Q: What does r2SCAN meta-GGA give for Al4Pt4Sr3 (I-43m, cubic)?
A: The bulk elastic modulus is 82 GPa.

Q: What does r2SCAN+rVV10 give for PtGd2Br2 (R-3m, rhombohedral)?
A: The average volume per atom is 28.3 Å3/atom.

Task: estimate the r2SCAN meta-GGA result for W5V2Ti (I4/mmm, tetragonal).
Answer: Ti–W nearest-neighbor distance 2.70 Å, V–W nearest-neighbor distance 2.70 Å and nearest-neighbour spacing d(W–W) 2.70 Å

As measured, CuCrSnSe4 (cubic, Fd-3m) has a band gap of 0.5 eV.
Task: estimate the HSE06 hybrid DFT result for CuCrSnSe4 (Imma).
Answer: computed electronic band gap 0.56 eV

Task: estimate the r2SCAN meta-GGA result for BiNpPuO2 (Cmcm).
Answer: saturation magnetisation μ_0M_s 0.96 T and electron spin polarisation at ε_F 71 %

Q: What does r2SCAN+rVV10 give for In2CuSe3S (P1, triclinic)?
A: The elastic shear modulus is 13.6 GPa, the Young's modulus of elasticity is 36.7 GPa, the Poisson ratio (ν) is 0.35, the D_calc is 5.34 g/cm³, the K is 39.4 GPa and the A^U is 1.3.

Task: estimate the r2SCAN meta-GGA result for Ga4Au4Mg5 (I4/m, tetragonal).
Answer: volume-specific absorption cross-section σ_abs/V of a small sphere in H₂O (400–700 nm) 9.3 μm²/μm³ and volume-specific absorption cross-section σ_abs/V of a small sphere in H₂O (700–1350 nm) 2.2 μm²/μm³

Task: estimate the r2SCAN meta-GGA result for Ni7Sr3B2 (R-3m, rhombohedral).
Answer: interband contribution to ε_2 at 0.5 eV 69, interband contribution to ε_2 at 0.75 eV 60, interband contribution to ε_2 at 1 eV 35, interband contribution to ε_2 at 1.25 eV 27, interband contribution to ε_2 at 1.5 eV 26 and interband contribution to ε_2 at 2 eV 15

Task: estimate the r2SCAN meta-GGA result for Sr2MoO5 (C2/m) (remark: elastically unstable).
Answer: elastic constant C46 -24.5 GPa

Q: What does r2SCAN meta-GGA give for RhLaF7 (P21/c, monoclinic)?
A: The elastic constant C11 is 81.2 GPa, the elastic constant C12 is 24.0 GPa, the elastic constant C13 is 39.1 GPa, the elastic constant C22 is 41.3 GPa, the elastic constant C23 is 31.1 GPa and the elastic constant C33 is 74.0 GPa.

Task: estimate the r2SCAN+rVV10 result for PuSrCl4 (C2/c, monoclinic).
Answer: saturation magnetisation μ_0M_s 0.44 T

Task: estimate the r2SCAN shifted to the HSE06 gap result for Cd2BiLuO6 (R-3, rhombohedral).
Answer: computed optical absorption onset relative to E_g 0.23 eV, direct absorption onset at α = 10 μm⁻¹ 3.39 eV, direct absorption coefficient at 589 nm 0.00 per μm and maximum theoretical PV efficiency for a 0.5-micrometer-thick absorber (direct absorption only) 7.4 %

Q: What does r2SCAN+SOC give for TiAl10Ba3O20 (C2/m, monoclinic)?
A: The r2SCAN band gap with spin-orbit coupling is 3.76 eV.

Task: estimate the r2SCAN meta-GGA result for K2SiTe3O12 (R-3m, rhombohedral).
Answer: valence-band hole effective mass within the ab plane 6.9 m₀ and c-axis hole mass m_h,c 2.8 m₀

Task: estimate the r2SCAN meta-GGA result for KRhGeO4 (Imma).
Answer: Ge–O nearest-neighbor distance 1.90 Å, Rh–O nearest-neighbor distance 2.10 Å and K–O nearest-neighbor distance 2.32 Å

Task: estimate the r2SCAN meta-GGA result for La3Cu3Zn8 (Immm).
Answer: real relative permittivity (n² − k²) at 633 nm -9.2 and dielectric loss factor ε″ at 633 nm wavelength 20

Task: estimate the r2SCAN meta-GGA result for Ni2BaS3 (P41212, tetragonal).
Answer: modulus of the nickel nuclear quadrupole coupling e²Qq/h 38.7 MHz and max. NQR freq. (Ni) 20.8 MHz

Q: What does r2SCAN meta-GGA give for InZn3Ba2 (Fmmm, orthorhombic)?
A: The unscreened Drude ħω_p is 3.30 eV, the lowest unscreened intraband plasma energy over electric-field directions is 2.62 eV, the energy of the lowest plasmon mode is 9.36 eV, the quasi-static Q_LSPR (−ε_1/ε_2) at 633 nm is 1.0, the solar absorptance at zero transmittance is 40 % and the daylight transmission at 10 nm thickness is 58 %.

Task: estimate the r2SCAN meta-GGA result for PtZr6Sb2 (P-62m, hexagonal).
Answer: E_f -0.82 eV/atom

Task: estimate the r2SCAN meta-GGA result for Li2NbO3 (C2/m).
Answer: per-atom electron population of the occupied Nb(4d) states 3.0, band center ε_4d − E_VBM of occupied Nb states -4.83 eV, per-atom electron population of the occupied O(2p) states 5.0 and band center ε_2p − E_VBM of occupied O states -4.97 eV

Task: estimate the r2SCAN meta-GGA result for čejkaite (Na4UO11C3) (Cc, monoclinic).
Answer: per-atom electron population of the occupied U(6d) states 1.7, band center ε_6d − E_VBM of occupied U states -3.52 eV, per-atom electron population of the occupied U(5f) states 2.5, band center ε_5f − E_VBM of occupied U states -1.65 eV, per-atom electron population of the occupied C(2p) states 1.4 and band center ε_2p − E_VBM of occupied C states -5.35 eV

Q: What does r2SCAN meta-GGA give for GaRu2Ge (P4/mmm, tetragonal)?
A: The spectral position of the reflectivity minimum is 710 nm and the reflectance at the dip is 26 %.

Q: What does r2SCAN meta-GGA give for Ag7SiF12 (R-3)?
A: The magnetic moment per atom is 0.05 μ_B/atom.

Task: estimate the r2SCAN+rVV10 result for CuC4NH3I (P-1).
Answer: per-atom electron population of the occupied H(1s) states 0.6, band center ε_1s − E_VBM of occupied H states -7.16 eV, per-atom electron population of the occupied I(5p) states 5.5 and band center ε_5p − E_VBM of occupied I states -2.88 eV

Q: What does r2SCAN meta-GGA give for MnSiON (Pca21, orthorhombic)?
A: The DOS(E_F) is 0.033 per eV per atom.

Task: estimate the r2SCAN+rVV10 result for AsSe5 (Cm, monoclinic).
Answer: interband contribution to ε_2 at 3 eV 19 and interband contribution to ε_2 at 5 eV 5.6

Task: estimate the r2SCAN meta-GGA result for CuNiTa (P-6m2, hexagonal).
Answer: resistivity–mean free path product along the worst axis 8.89 ×10⁻¹⁶ Ω m²

Task: estimate the r2SCAN meta-GGA result for AlGa4IrSc (P4/mmm, tetragonal).
Answer: colour parameter L* 79, CIELAB a* (+ red, − green) -1, CIE 1976 b* coordinate 6 and CIELAB chroma C* 6

Task: estimate the r2SCAN meta-GGA result for Ga2IrSr2 (C2/m, monoclinic) (remark: metallic, and in good metals electrons carry most of the heat).
Answer: Pugh's ratio B/G 2.17, speed of sound (longitudinal) 3.40 km/s, transverse sound velocity 1.81 km/s, Debye velocity 2.03 km/s, Debye temperature θ_D 205 K and glass limit of κ_lat 0.45 W/m-K

Q: What does r2SCAN meta-GGA give for ThTl3F7 (Cm, monoclinic)?
A: The b-axis electron effective mass is 0.67 m₀, the conduction-band effective mass at 8° from the a axis is 1.2 m₀ and the conduction-band effective mass at 8° from the normal to the (001) plane is 2.6 m₀.

Q: What does r2SCAN meta-GGA give for MnAgLa2Se5 (Cmcm, orthorhombic)?
A: The partial DOS of Ag 4d states at E_F per eV and Ag atom is 0.21, the partial DOS of La 5d states at E_F per eV and La atom is 0.072, the partial DOS of La 4f states at E_F per eV and La atom is 0.038, the partial DOS of Mn 3d states at E_F per eV and Mn atom is 0.26 and the partial DOS of Se 4p states at E_F per eV and Se atom is 0.33.

Q: What does r2SCAN meta-GGA give for In2Ag4Ba3 (C2/m, monoclinic)?
A: The per-atom electron population of the occupied Ba(5p) states is 6.0, the band center ε_5p − E_F of occupied Ba states is -14.09 eV, the per-atom electron population of the occupied Ag(4d) states is 9.9, the band center ε_4d − E_F of occupied Ag states is -4.83 eV, the per-atom electron population of the occupied In(5s) states is 1.6 and the band center ε_5s − E_F of occupied In states is -5.28 eV.